Crystal & Case & Method & Remark & Electron affinity [eV] \\
\hline
AsO2 & Br substituting for O (site 1 of 3) in a sheet, 1 in 16 & LAK & doubtful & 5.51 \\